Simulation summary

| Crystal | System | Method | Remark | ⁴⁷Ti isotropic hyperfine coupling constant [MHz] |
|---|---|---|---|---|
| rutile TiO2 | Al_{Ti}–V_{O} pair, charge 0, spin 1/2, about C1 symmetry, nucleus: Ti with 6 O at 1.86 to 2.04 Å, 2.8 Å from the atom with the most spin | PBEsol on HSE06 geometries | hardly checked against measurements for such a metal; much of the isotropic part may be the PAW potential's error; the orbital term is left out, and may be large | 5.63 |